r2SCAN+rVV10 predicts that IrRb2Br2Cl4 (space group I4/mmm) has a spectral width of the hyperbolic regime of 0.00 eV and an average interband ε₂ between 800 and 2500 nm of 0.43.
r²SCAN predicts that Ga5Pd4La2 (space group Fmmm) has a spectral width of the hyperbolic regime of 0.00 eV and an average interband ε₂ between 800 and 2500 nm of 39.
r²SCAN gives Al4Fe5 (space group I4/mmm) a spectral width of the hyperbolic regime of 0.00 eV and an average interband ε₂ between 800 and 2500 nm of 40.
r²SCAN gives Co3ZrB2 (space group R-3m) a spectral width of the hyperbolic regime of 0.00 eV and an average interband ε₂ between 800 and 2500 nm of 39.